compound & space group & case & functional & persistent local magnetic moment along one axis in the paramagnetic state (frontier-band DMFT) [Bohr magnetons] \\
\hline
KTiTe2 & R-3m & j: 0.0, bands: r2scan, kelvin: 600 & r²SCAN+DMFT on the frontier bands at 600 K with J = 0 eV, paramagnetic & 1 \\